DFT-r2SCAN predicts that cleavage fracture on a (10-10) plane decorated with Re_Ta substitutional defects in TaN (tantalum(III) nitride) (P-6m2) (WC-type structure, 2.95 Re per nm² or 1 per 4 primitive cells of the plane, neutral cell, cut between atomic planes 1.70 Å apart, with N outermost on one side and Ta on the other, with Re on the relaxed surface after cleaving) (remark: r2SCAN probably overstates the clean faces' magnetism; the clean faces are a reconstruction, which may need heat to form) has a workfunction (of the face with Re, on the side cut with Ta outermost) of 4.14 eV.
RPBE on rescaled PBEsol geometries gives the (13 11 -1) free surface of Ir (iridium) (Fm-3m) (vicinal to (110), no surface reconstruction) (remark: not checked against measurements) a workfunction of 4.79 eV.